Computed values

| Compound | Symmetry | Method | Result | experiment |
|---|---|---|---|---|
| La5Te5S2 | C2/m | r2SCAN+rVV10 | volume 33 Å³/atom | - |
| ε-hafnium dihydride | - | r²SCAN | unscreened plasma energy of free electrons 4.08 eV; lowest plasmon 10.41 eV; sunlight absorbed by an opaque piece 46 %; daylight through a 10 nm film 28 %; width of hyperbolic range 0.00 eV; mean interband ε2 from 800 to 2500 nm 28 | - |
| CsTmCdTe3 | Cmcm | r2SCAN+rVV10 | shear modulus 15.2 GPa; Young's modulus 37.4 GPa; Poisson ratio 0.23; density 6.08 g/cm³; hydrostatic bulk modulus 21.4 GPa; universal anisotropy index 0.87 | density = 6.036 g/cm³ (orthorhombic, calculated from X-ray cell) |
| LaCeCuS4 | P21/m | r²SCAN | states at the Fermi level 0.34 per eV per atom | - |
| Ti4ZnGe7 | I-4m2 | r²SCAN | shear modulus 84.5 GPa; Young's modulus 205 GPa; Poisson ratio 0.21; density 6.67 g/cm³; hydrostatic bulk modulus 117 GPa; universal anisotropy index 0.22 | - |
| LaAuGe3 | I4mm | r²SCAN | formation energy -0.5 eV/atom | - |
| YbLuRh4 | F-43m | r²SCAN | states at the Fermi level per eV per atom of its element (Yb 5d) 0.17; states at the Fermi level per eV per atom of its element (Yb 4f) 5.10; states at the Fermi level per eV per atom of its element (Lu 5d) 0.20; states at the Fermi level per eV per atom of its element (Lu 4f) 0.002; states at the Fermi level per eV per atom of its element (Rh 4d) 0.68 | - |
| Sr2Ru5B4 | Fmmm | r²SCAN | electrons per atom (filled shells, Ru 4d) 7.3; band centre from the Fermi level (filled shells, Ru 4d) -2.45 eV; electrons per atom (filled shells, B 2p) 2.4; band centre from the Fermi level (filled shells, B 2p) -3.38 eV | - |
| silica (SiO2) | Cmcm | r²SCAN | mean Bader charge (Si) 3.38 e; mean Bader charge (O) -1.69 e | - |
| Ca2Pt2Au | Immm | r²SCAN | permittivity at 633 nm (ε1) -3.3; permittivity at 633 nm (ε2) 12 | - |
| BaAgBe2Cl8 | R-3 | r²SCAN | net magnetic moment 0.1 μB/atom | - |
| NbRuRhZn | F-43m | r²SCAN | bulk modulus 235 GPa | - |
| C9H12N2O7S | P-1 | r2SCAN+rVV10 shifted to the HSE06 gap | refractive index at 589 nm (at 51° from b) 1.52; refractive index at 589 nm (at 38° from a) 1.82; refractive index at 589 nm (at 49° from c) 1.87 | - |
| YMgInTe3 | Cmcm | r2SCAN+rVV10 | electrons per atom (filled shells, Te 5p) 4.7; band centre from the valence band top (filled shells, Te 5p) -2.23 eV | - |
| NiCu3Ga2 | C2/m | r²SCAN | states at the Fermi level per eV per atom of its element (Ni 3d) 0.44; states at the Fermi level per eV per atom of its element (Cu 3d) 0.10; states at the Fermi level per eV per atom of its element (Ga 4s) 0.087; states at the Fermi level per eV per atom of its element (Ga 4p) 0.31 | - |
| Th2Ta6O19 | P63/mcm | r²SCAN | distance to the next valence band 0.00 eV | - |